Calculated properties

compound; case; functional; E_ZPE [eV]; smallest harmonic wavenumber [cm^-1]; highest normal-mode frequency (harmonic) [cm^-1]
gaseous PMe; name: methylphosphorus; ωB97X-D3(BJ); 0.981; 724; 3124